{"formula": "Re3Ge", "sg": "Pm-3n, No. 223", "xc": "vdW-DF", "formation energy from the elements [eV/atom]": 0.63}
{"formula": "YCu2BiO2Se2", "sg": "Cm, No. 8", "xc": "SevenNet-0 (machine-learned potential)", "formation energy from the elements [eV/atom]": -1.32}
{"formula": "HfTaSiGe", "sg": "P21/m, No. 11", "xc": "PBEsol", "formation energy from the elements [eV/atom]": -0.54}
{"formula": "WMo2S2Te4", "sg": "P3m1, No. 156", "xc": "r2SCAN", "remark": "doubtful: it includes the strain energy of another functional's geometry", "formation energy from the elements [eV/atom]": -0.41}
{"formula": "Y8GaSb3Te4", "sg": "R-3m", "xc": "MACE-MPA-0 (machine-learned potential)", "formation energy from the elements [eV/atom]": -1.24}
{"formula": "SbB3N4", "sg": "Cm, No. 8", "xc": "PET-OMat-S (machine-learned potential)", "formation energy from the elements [eV/atom]": -0.53}
{"formula": "Zr3NbN", "sg": "Pm-3m, No. 221", "xc": "revTPSS", "formation energy from the elements [eV/atom]": -0.72}
{"formula": "NaGaSi", "sg": "P4/nmm", "xc": "LDA", "formation energy from the elements [eV/atom]": -0.03}
{"formula": "Ni2InBi3", "sg": "Amm2, No. 38", "xc": "PBEsol", "formation energy from the elements [eV/atom]": 0.07}
{"formula": "BiSnPS6", "sg": "R3, No. 146", "xc": "rev-vdW-DF2", "formation energy from the elements [eV/atom]": -0.26}
{"formula": "Na2AlH5", "sg": "P4/mmm, No. 123", "xc": "HSE06", "remark": "doubtful: it includes the strain energy of another functional's geometry", "formation energy from the elements [eV/atom]": -0.17}
{"formula": "Co3Sn2Sb", "sg": "P4/mmm, No. 123", "xc": "PET-OMat-S (machine-learned potential)", "formation energy from the elements [eV/atom]": 0.20}
{"formula": "MgLa4Ag2Zn", "sg": "R-3m", "xc": "r²SCAN+D3(BJ)", "formation energy from the elements [eV/atom]": -0.21}
{"formula": "Y4CuSeS2", "sg": "P2/m, No. 10", "xc": "MACE-MPA-0 (machine-learned potential)", "formation energy from the elements [eV/atom]": -1.50}
{"formula": "TaCo5Al4", "sg": "P4/mmm", "xc": "PET-OMat-S (machine-learned potential)", "formation energy from the elements [eV/atom]": -0.52}
{"formula": "FeAg9Zn2", "sg": "P4/mmm", "xc": "PET-OMat-S (machine-learned potential)", "formation energy from the elements [eV/atom]": 0.08}
{"formula": "ordered GaSbP1.25As0.75", "sg": "Pmm2, No. 25", "xc": "r2SCAN", "formation energy from the elements [eV/atom]": 0.02}
{"formula": "Zr2SnS2Se4", "sg": "P3m1, No. 156", "xc": "HSE06+D3(BJ)", "remark": "doubtful: it includes the strain energy of another functional's geometry", "formation energy from the elements [eV/atom]": -1.26}
{"formula": "AgPd4NiSn2", "sg": "Amm2, No. 38", "xc": "MACE-MPA-0 (machine-learned potential)", "formation energy from the elements [eV/atom]": -0.33}
{"formula": "scrutinyite (lead(IV) oxide)", "xc": "r2SCAN", "formation energy from the elements [eV/atom]": -1.00, "experiment": "formation enthalpy -265.77 kJ/mol, or -0.91817 eV/atom (α, orthorhombic, 298 K)"}
{"formula": "ordered Ta0.25Nb0.75O2F", "sg": "Pmm2, No. 25", "xc": "PBEsol", "formation energy from the elements [eV/atom]": -2.91}
{"formula": "Sc5Sb4S", "sg": "Immm, No. 71", "xc": "r2SCAN", "formation energy from the elements [eV/atom]": -1.28}
{"formula": "Fe3NiS6", "sg": "R-3, No. 148", "xc": "r2SCAN", "remark": "doubtful: it includes the strain energy of another functional's geometry", "formation energy from the elements [eV/atom]": -0.34}
{"formula": "Nb2MoTe6", "sg": "C2/m, No. 12", "xc": "rev-vdW-DF2", "formation energy from the elements [eV/atom]": -0.36}